First-principles data

Ta<sub>2</sub>Nb<sub>3</sub>Te<sub>4</sub> [Cm] was studied in DFT (LDA) (remark: doubtful: it includes the strain energy of another functional's geometry), where its energy of mixing from Nb5Te4 and Ta5Te4 in the I4/m structure equals 10.67 meV/atom.